dried amorphous SiO$_{2}$ surface exposing strained Si sites (free OH density 1.4 nm⁻²), reaction SiHCl3 → SiHCl2* + Cl* (opening one of the surface's Si-O bonds), 1.45 nm² surface unit cell, gas-phase pressure of 10 Pa by transition-state theory on HSE06-D3(BJ)//r2SCAN+rVV10 (remark: r2SCAN+rVV10 missed its lab check on sticking probabilities; one patch of a glass that a learned potential made; the product can fall back, so it assumes a further step that takes 1 s; the slab has a lower form) => log10 of the net rate per site in s⁻¹ at 150 °C, ignoring competing reactions 2.2, log10 of the net rate per site in s⁻¹ at 250 °C, ignoring competing reactions 0.3, log10 of the net rate per site in s⁻¹ at 350 °C, ignoring competing reactions -1.8, log10 of the net rate per site in s⁻¹ at 450 °C, ignoring competing reactions -3.3
gas-phase dissociative electron attachment e⁻ + Al(vinyl)2 → Al(vinyl) + C2H3⁻ by PBE0-D3(BJ)//ωB97X-D3(BJ) (remark: not checked against measurements) => thermochemical threshold at 0 K 1.79 eV